Computed values

Lu2CuO4 (Cmce) (on the lattice of La2CuO4) was studied in PBEsol+DMFT, where its highest long-lived on-site d-electron moment in the paramagnetic (PM) phase equals 0.841 μB and its maximum equal-time d-shell moment equals 0.938 μB.

Within r²SCAN, InMoO4 (Cmmm) is found to have a softest optical mode frequency at q = 0 (negative if unstable) of -56.93 cm-1.

Heusler InPd2Zr was studied in HISS, where its electronic DOS in a window of about ±0.2 eV centered on the Fermi energy equals 0.499 states/eV per atom and its mean Fermi velocity ⟨vF⟩ equals 5.315 10⁵ m/s.

Within Stillinger-Weber (force field), CdZnS2 (P3m1) is found to have a volume of 22.2 Å^3/atom.

Within r2SCAN+D3(BJ), InSbS3 (C2/m) (remark: without LO-TO splitting) is found to have a highest phonon wavenumber at q = 0 (without LO–TO splitting) of 322 cm-1.

Within PBEsol, rutile MoO2 (sheared by +1.2% between the [110] and [001] axes) is found to have an electronic DOS in a window of about ±0.2 eV centered on the Fermi energy of 0.546 states/eV per atom, a degree of spin polarisation around EF of 36.17 %, a maximum spin magnetic moment on a single atom of 1.198 μB, an E(ε) − E(0) of 0.502 meV per atom and a τ of 1.190 GPa.

titanite-type CaGe2O5 (C2/c) (biaxial ε∥ = -2%, (001) plane) was studied in PBEsol, where its computed bandgap energy equals 2.89 eV.

MoHfP (P-62m) was studied in r²SCAN, where its density equals 10.83 g cm⁻³, its nearest-neighbor distance averaged over all atoms equals 2.568 Å, its a equals 6.902 Å, its unit-cell parameter c equals 3.405 Å and its Mo-site bond length averaged over the 12 nearest neighbours equals 2.825 Å.